Calculated properties

r²SCAN+rVV10 run on the MnP-type NiSi(010) / one sheet of graphene / MnP-type NiSi(010) junction, listed from the bottom up, matched at 3:16:3 surface cells, strained by up to 1.9%, each crystal's close-packed rows turned from the last one's by 10° then 10°, taking the sheet's zigzag rows (remark: an idealized interface; a lower structure may exist) finished: interlayer spacing (between the lower NiSi and the graphene) = 2.32 Å, shortest Si-C distance (between the lower NiSi and the graphene) = 2.02 Å, shortest Ni-C distance (between the lower NiSi and the graphene) = 2.32 Å
r2SCAN run on C40 VSi2(0001) / 7 atomic planes of N-terminated rock-salt TiN(111) / C40 VSi2(0001) junction, films in order from the bottom, supercell of 3/7/3 surface cells, strained ≤ 0.6% to match, close-packed rows of each film at 18° then 18° to those of the film below (remark: an idealized interface; a lower structure may exist) finished: interlayer spacing (between the lower VSi2 and the TiN) = 1.10 Å, shortest Si-N distance (between the lower VSi2 and the TiN) = 1.75 Å, shortest Si-Ti distance (between the lower VSi2 and the TiN) = 2.82 Å, shortest V-N distance (between the lower VSi2 and the TiN) = 2.04 Å, shortest V-Ti distance (between the lower VSi2 and the TiN) = 2.80 Å
r2SCAN run on the Mo2N (fcc metal with ordered N in half of its octahedral holes)(001) / bcc W(110) junction, listed from the bottom up, matched at 3:8 surface cells, strained by up to 2.7%, each crystal's close-packed rows turned from the last one's by 8° (remark: an idealized interface) finished: interlayer spacing (between the lower Mo2N and the upper W) = 2.50 Å, shortest N-W distance (between the lower Mo2N and the upper W) = 2.10 Å, shortest Mo-W distance (between the lower Mo2N and the upper W) = 2.58 Å
r2SCAN run on hcp Ru(0001) / 4 atomic planes of bcc Ta(110) / hcp Ru(0001) junction, films in order from the bottom, supercell of 11/9/11 surface cells, strained ≤ 0.1% to match, close-packed rows of each film at 5° then 5° to those of the film below (remark: an idealized interface) finished: interlayer spacing (between the lower Ru and the Ta) = 2.28 Å, shortest Ru-Ta distance (between the lower Ru and the Ta) = 2.57 Å